Simulation summary

Crystal & Case & Theory & Remark & Result \\
\hline
Si-site Ru at the (011) twin boundary in the C54 phase of TiSi₂ & 1 solute atom per 1.13 nm², axes chosen with a < b < c & r2SCAN & not checked against measurements & segregation energy from a substitutional site in bulk TiSi2 (negative if bound) (most stable site) -0.61 eV \\
B substituting for Si at the coincidence interface of C54 TiSi2(001) with Si-terminated 3C-SiC(111) & substituting on the most open Si site, one solute atom per 0.59 nm², matched at 3:7 surface cells, rotated by 10.7°, SiC strained by 1.6% and 1%, with a the shortest axis and c the longest & r2SCAN & not checked against measurements; an idealized interface, with no sites tried inside the SiC; the solute relaxes over 1 Å off that site & segregation energy from a substitutional site in bulk TiSi2 (negative if bound) -1.10 eV \\